Calculated properties

r2SCAN meta-GGA gives BaGaNi₂ (P6₃/mmc, No. 194) a V/N of 21 Å3/atom.
HSE06 hybrid DFT predicts that CdSnTe₄Zn₂ (C2/m, No. 12) has a density of states N(E) averaged over approximately EF ± 0.2 eV of 0.116 states/eV per atom.
MACE-MPA-0 (machine-learned potential) predicts that Cu₄SnTe₆Zr (Cm, No. 8) has a V/N of 30 Å3/atom.
r2SCAN meta-GGA gives CoCuIrTi (F-43m, No. 216) (remark: doubtful) an E_form of -0.2 eV atom⁻¹.
r2SCAN meta-GGA predicts that Cu₈Pt (I4/mmm, No. 139) has a computed band gap Eg of 0.0 eV.
DFT (PBEsol) gives AlCdCuSe₃ (Cm, No. 8) (on the lattice of CuCdAlS3) a computed lowest direct band-gap energy E_dir of 0.813 eV.
DFT (PBEsol) predicts that FeCo4In5 (P4/mmm) has a mass per unit volume of 9.748 g cm⁻³, a mean nearest-neighbour distance of 2.668 Å, a unit cell dimension a of 3.056 Å, a unit-cell edge length c of 15.79 Å and an avg. NN distance at the In site (8 neighbors) of 2.677 Å.
optB88-vdW gives RbSe₄TaTl₂ (I-42m, No. 121) a V/N of 33 Å3/atom.
r2SCAN+rVV10 gives NaO₆ScSn₂ (P4/mmm, No. 123) a directional harmonic mean hole mass ⟨1/mh*⟩⁻¹ of 1.527 m_e.
r2SCAN+D3(BJ) predicts that C₂F₆S₂Se₆Zn (R-3, No. 148) (at 8 GPa) has a computed band gap Eg of 0.0 eV.
HSE06 hybrid DFT predicts that Au₃Cr (Pm-3m, No. 221) has a total magnetic moment per atom of 1.2 μB per atom.
WC gives Co₆Fe₅Ga (Cmmm, No. 65) (+2.25% shear strain between [001] and [010]) a total magnetic moment per atom of 1.9 μB per atom.